First-principles data

| Formula | Space group | Method | Average distance from Ta to its 14 nearest neighbors [Å] |
|---|---|---|---|
| TaTi2Mo9 | Immm | r2SCAN meta-GGA | 2.926 |
| ordered Ta2.5Nb1.5Pt | Amm2 | r2SCAN meta-GGA | 3.033 |